{"compound": "OH-terminated α-cristobalite SiO2(101) bearing 4.9 single Si–OH groups per square nanometer", "system": "Zr atom (in C6H18N3Zr; bonded to 3 N, and to 2 O of the surface) of the adsorbed product of the step O-Zr(NEtMe)3* + NH3 → O-Zr(NH2)(NEtMe)2* + HNEtMe (earlier: Zr(NEtMe)4 binds at O-H and loses NEtMe as HNEtMe), coverage 0.61 per nm²", "method": "r2SCAN ΔSCF on r2SCAN+rVV10 geometries", "remark": "not checked against measurements; the product may have lower forms; less sure for a transition metal in a compound", "core-level Zr 3d5/2 binding-energy shift (relative to Zr bonded to 4 N in gaseous Zr(NEtMe)4) [eV]": 1.04, "initial-state part of the Zr 3d5/2 shift (relative to Zr bonded to 4 N in gaseous Zr(NEtMe)4) [eV]": 1.29, "final-state (screening) part of the Zr 3d5/2 shift (relative to Zr bonded to 4 N in gaseous Zr(NEtMe)4) [eV]": -0.25}
{"compound": "theta-Al2O3", "space_group": "C2/m", "system": "Ga on Al's site next to Si on Al's site, charge 0, spin 1/2, on the Al site with 4 O at a mean 1.77 Å and the Al site with 4 O at a mean 1.77 Å, about C1 symmetry, nucleus: Si with 4 O at 1.66 to 1.72 Å, part of the defect and with the most spin", "method": "PBEsol on HSE06 geometries", "remark": "this charge is never the stable one", "∫(ρ↑ − ρ↓) dV over the atom's Voronoi cell [electrons]": 0.221}
{"compound": "aqueous cleavage of the Zn-O bond of Zn(OH)(H2O)2-OZn(OH)(H2O)2 (a cluster model of an oxide of In, Ga, Zn or Sn, such as IGZO or ITO) by acid hydrolysis with H3O⁺", "system": "3 further explicit waters, etchant at 1 mol/L, hydrolysis", "method": "r2SCAN-D4/SMD//B3LYP-D4", "remark": "this method missed its lab check; the change with temperature is unreliable; the metal has fewer neighbors than in many solids, so may react far more easily than its film; the metal may hold too few waters; ωB97M-V's barriers on metals are below measured ones; forms with a further bridge, which can be much lower, were left out", "log10 of the pseudo-first-order Eyring rate constant per bond in s⁻¹ at 80 °C and 1 mol/L etchant": 7.9, "log10 of the pseudo-first-order Eyring rate constant per bond in s⁻¹ at 160 °C and 1 mol/L etchant": 8.8}
{"compound": "splitting of SiF3N(CH3)2* into N(CH3)2* + SiF3* on the mixed silicon/titanium-terminated Ti5Si3(0001) surface", "method": "optB88-vdW//rev-vdW-DF2", "remark": "the same calculation in rev-vdW-DF2 missed its lab check; the program warned about an electronic state", "transition-state energy relative to the adsorbed reactant [eV]": 0.53, "E_TS relative to the gas-phase reactant [eV]": -1.59}
{"compound": "bare bixbyite In2O3(111)", "system": "O atom (in HO2; bonded to H and O, and to In of the surface) of reacted H2O2 (split into HO2 (on In) and H (on O)), coverage 0.56 per nm²", "method": "PBEsol ΔSCF on r2SCAN+rVV10 geometries", "remark": "other products may be lower; less sure, as electrons probably drifted into a level that the hole pulls down", "O 1s binding energy (referenced to the vacuum level of the adsorbate-free surface, calibrated to one measured line) [eV]": 539.19, "O 1s relative binding energy (substrate line set to zero) [eV]": 4.08}
{"compound": "amorphous In-Zn oxide (In:Zn = 5:1)", "system": "H atom (of a hydroxyl; nearest O at 0.992 and 1.79 Å; its O has Zn at 2.02 Å (which has 4 O), In at 2.18 Å (6 O), In at 2.37 Å (6 O)) at interstitial H (charge +1; as a hydroxyl; nearest metals Zn at 2.4 Å, In at 2.6 Å, In at 2.7 Å, In at 3.0 Å and In at 3.1 Å)", "method": "HSE06 on r2SCAN geometries", "remark": "such values missed their lab check, which had only other elements; a learned potential made the glass", "²H C_Q [MHz]": 0.214, "quadrupolar asymmetry parameter η_Q": 0.06}
{"compound": "amorphous Ga-Zn-O with Ga:Zn = 1:1", "system": "Zn atom (neighbours O at 1.96, 2.04 and 2.35 Å; H at 1.60 Å; nearest metal Ga at 2.64 Å; 1.6 Å from the defect) at an O vacancy with one H 2.2 Å away (charge -1; as H on metal; the missing O was bonded to 1 Ga and 3 Zn; the metals nearest to the vacant site are Ga at 1.5 Å, Zn at 1.7 Å, Zn at 1.8 Å, Zn at 2.0 Å and Ga at 3.3 Å)", "method": "LAK ΔSCF on r2SCAN geometries", "remark": "not checked against measurements; a learned potential made the glass; metals trap two of the electrons; without the cell's charged background, about 0.2 eV higher per unit of positive charge", "Zn 2p binding energy relative to the average for zinc in the defect-free film [eV]": 0.56}
{"compound": "Ir(111), with a quarter layer of O in fcc hollows (2×2)", "system": "band of the rock of CH3 bonded to C (mixed with the C-C stretch of CH3 bonded to C; one mode per cell) at the reacting site after the step Ru(EtCp)2 → C14H17Ru* + H* (Ru(EtCp)2 dissociates at a C-H bond of an ethyl's CH3), 1.0 nm² cell", "method": "r2SCAN+rVV10", "remark": "the product may have lower forms", "band composition (share of the assigned motion) [%]": 43}
{"compound": "HfS2 (P-3m1) with 2.08% of the S sites occupied by As (6.2×10²⁰ cm⁻³)", "system": "bulk layered crystal, periodic array of neutral dopants, at the undoped r2SCAN+rVV10 lattice, no spin-orbit coupling", "method": "r2SCAN on r2SCAN+rVV10 geometries", "remark": "not checked against measurements; the valence band edge is ill-defined", "calculated mean energy of the lowest minority-spin As p level in the gap (above the valence band edge) [eV]": 0.050, "calculated bottom of the lowest minority-spin As p level in the gap (above the valence band edge) [eV]": -0.03, "calculated top of the lowest minority-spin As p level in the gap (above the valence band edge) [eV]": 0.14, "filling of the lowest minority-spin As p level in the gap [%]": 100, "share on As of the lowest minority-spin As p level in the gap [%]": 28}
{"compound": "dititanium nitride", "space_group": "No. 136", "system": "Pd_N center", "method": "PBEsol on r2SCAN geometries", "remark": "not checked against measurements", "dissolution energy of Pd with bulk Pd and N2 as reference states [eV]": 7.40}
{"compound": "alpha-gallium mononitride", "system": "F_i–Fe_Ga pair, net spin 3 μB at charge +1 and 4 μB at charge 0, in a metastable form at charge 0", "method": "r²SCAN", "remark": "the same atoms are lower as another defect; may be a broken-symmetry spin state; the pair isn't bound at some charges; from an extrapolated curve; such barriers missed their lab check, and real ones can be far lower", "Marcus barrier for conduction-band electron capture by the +1 charge state [eV]": 1.01, "classical hole-capture energy barrier from the crossing of the configuration-coordinate curves, initial charge 0 [eV]": 0.04, "Marcus activation energy for hole capture by the defect in charge state 0 [eV]": 0.05}
{"compound": "hafnium zirconate", "space_group": "No. 7", "system": "W_Hf–Al_Zr pair, polar orthorhombic phase, Hf and Zr in alternate (001) planes, charge +1, atom: O with 1 W at 1.88 Å, 1 Zr at 2.11 Å and 1 Hf at 2.24 Å, 1.9 Å from the defect", "method": "PBEsol ΔSCF on r2SCAN geometries", "remark": "such values missed their lab check", "ΔE_B(O 1s) relative to the same site in the perfect lattice [eV]": 0.39, "O 1s XPS chemical shift vs. the mean of all oxygen sites in the defect-free crystal [eV]": 0.61}
{"compound": "amorphous In-Ga-O with In:Ga = 3:1", "system": "In atom (bonded to 5 O at 2.09 to 2.17 Å), defect-free, quenched sample 7", "method": "LAK on r2SCAN geometries", "remark": "such values missed their lab check, which had only other elements; a learned potential made the glass", "indium-115 quadrupolar coupling C_Q [MHz]": 182}
{"compound": "zinc-blende GaAs", "space_group": "F-43m", "system": "N on As's site next to a vacancy of As, charge +1, C1 symmetry", "method": "r²SCAN", "remark": "the cell may be too small", "shortest defect bond length d_N-Ga from a single-k-point calculation in the 64-site supercell [Å]": 1.969, "total spin moment m_spin [μ_B]": 0}
{"compound": "O vacancy near the interface of a SiO2 layer on the polar faces of Al0.25Ga0.75N", "system": "4.1 Å into the amorphous SiO2 from interface 2, the N face, (000-1), of Al0.25Ga0.75N against SiO2, at a site bonded to 2 Si", "method": "HSE06", "remark": "one site in one model", "M_tot (spin) for charge state 0 [μ_B]": 0.00, "smallest Si-Si interatomic distance across the vacant site (charge state 0) [Å]": 2.34}
{"compound": "a Si dangling bond (backed by two O and one Si) near the interface of SiO2 on Si(111)", "system": "1.4 Å into the amorphous SiO2 from interface 1, total charge 0, reaction: Si-H + HF → Si-F + H2", "method": "r2SCAN+rVV10", "remark": "one path at one site in one model; not checked against measurements", "E(initial) w.r.t. isolated passivated site (q = 0) + gas-phase HF [eV]": -0.27, "transition-state energy relative to the isolated neutral passivated site and gas-phase HF [eV]": 0.70, "ΔE of reaction, isolated reactants to isolated products [eV]": -1.56}
{"compound": "gaseous TiCpMe3", "system": "name: (cyclopentadienyl)trimethyltitanium", "method": "binary-encounter-Bethe (BEB) theory on G0W0 levels//ωB97X-D3(BJ)", "remark": "not checked against measurements", "total ionisation cross section σ_ion for 70 eV electrons [Å²]": 26.6, "total ionisation cross section σ_ion for 100 eV electrons [Å²]": 25.7, "total ionisation cross section σ_ion for 200 eV electrons [Å²]": 20.2, "total ionisation cross section σ_ion for 500 eV electrons [Å²]": 11.7, "total ionisation cross section σ_ion for 1000 eV electrons [Å²]": 7.09}
{"compound": "clean MgO(100) surface", "system": "one impact of a neutral 15 eV Ar atom, incident along the normal, aimed at a point 0.1 Å from the middle of the widest gap between the top atoms, on a line that passes 1.40 Å from O at the top and 1.45 Å from Mg at the top, slab at 0 K", "method": "r2SCAN molecular dynamics", "remark": "not checked against measurements; the total energy wasn't well conserved; one trajectory, not a mean", "reflected Ar kinetic energy [eV]": 5.04, "Ar energy retention on reflection [%]": 33.6}
{"compound": "shorted metal-ferroelectric-metal structure of Pca2_1 ZrO2(001) with Ti-terminated TiN(111) as top and bottom electrodes", "system": "8 cation planes thick, rock-salt TiN strained to fit the film, abrupt single-domain model, polarization counted from cubic fluorite, with 1/2 N added for each outermost cation at its top interface", "method": "RPBE on r2SCAN+rVV10 geometries", "remark": "not checked against measurements", "excess energy of the P↑ state over the P↓ state [J m-2]": -0.22}
{"compound": "surface reaction HCOOH_ads → CHOH_ads + O_ads on Mo(110) with 7.1 × 10¹⁴ cm⁻² of preadsorbed CO", "system": "1.12 nm² cell", "method": "harmonic transition-state theory on optB88-vdW//rev-vdW-DF2", "remark": "the same calculation in rev-vdW-DF2 missed its lab check on clean surfaces' barriers; the barrier may be far too high, as the top wasn't joined to the reactant; no saddle, as the path falls straight to the products", "log10 of the forward rate constant in s⁻¹ at 200 °C": 10.7, "log10 of the forward rate constant in s⁻¹ at 300 °C": 11.2, "log10 of the forward rate constant in s⁻¹ at 400 °C": 11.5, "lg(k_rev/s⁻¹) at 300 °C, site-normalised, unit coverages": 1.9}
{"compound": "the reaction C2H2* → 2 CH* on Rh(100)", "method": "RPBE//rev-vdW-DF2", "remark": "not checked against measurements", "ΔE_rxn (species adsorbed separately) [eV]": -0.48}
{"compound": "Ge vacancy near the relaxed Si0.25Ge0.75(001)/SiO2 interface", "system": "4.7 Å into the Si0.25Ge0.75 from interface 2, at a site bonded to 3 Ge + 1 Si", "method": "HISS", "remark": "one site in one model; includes a wider rearrangement of the stack; not converged with the cell's size; a broken-symmetry spin state; the same calculation in HSE06 missed its lab check", "effective correlation energy U_eff at charge state -1 [eV]": 0.45, "effective correlation energy U_eff at charge state -2 [eV]": 0.39, "effective correlation energy U_eff at charge state -3 [eV]": 0.34}
{"compound": "ordered GeSe0.75S0.25", "space_group": "P-1, triclinic", "system": "Gd atom occupying a Ge lattice site, an ordered alloy, on the 2i site with 1 S + 2 Se neighbours at a mean 2.53 Å, with chemical potentials relative to the elements of 0 eV for Gd and 0 eV for Ge", "method": "r2SCAN+rVV10 with HSE06 band edges", "remark": "not converged with the cell's size; the guest's 4f shell is frozen; not checked against measurements", "ΔE_f(q = +1) with the Fermi energy at the VBM [eV]": -4.62, "defect formation enthalpy with the Fermi energy at midgap [eV]": -3.89}
{"compound": "Ru2Al3", "space_group": "I4/mmm", "system": "Ca on Al's site, the lowest of the inequivalent sites, rich limits set by the pure elements or spontaneous vacancies, ignoring other compounds", "method": "PBEsol on r2SCAN geometries", "remark": "not checked against measurements", "solution energy of Ca under Ru-rich conditions, relative to bulk Ca [eV]": 1.72, "solution energy of Ca under Al-rich conditions, relative to bulk Ca [eV]": 2.84}